DFT results

With r2SCAN+rVV10, we obtain for Rb3As in P63/mmc a density of 3.30 g/cm^3, an energy relative to the most stable decomposition products of -76 meV atom⁻¹ and an E_coh of 1.81 eV/atom. With r2SCAN meta-GGA, we obtain for Ca2Pd2Pt2As3 in I-4m2 a density of 8.49 g/cm^3, an energy relative to the most stable decomposition products of 5 meV atom⁻¹, an E_coh of 4.50 eV/atom and a density of states at the Fermi energy of 0.36 per eV per atom.